Formula; Symmetry; Method; Result
InCd₂Li₂; R3m, #160; DFT-PBEsol; total magnetic moment per atom 0.00 μB/atom
SiPBr; Pmn21; DFT-HSE06; calculated bandgap energy 2.79 eV